DFT results

compound; space group; method; width of the hyperbolic range of photon energy [eV]; chroma C*; lightness L*; redness a*; yellowness b*; least plasma energy over polarisations [eV]
RuB (ruthenium monoboride); #187; r²SCAN; 0.27; 4; 73; 2; 4; 3.77